BiSb3Nb4O16 (P1) | PBEsol (remark: doubtful: the cell isn't fully relaxed) | V/N: 13.5 Å³/atom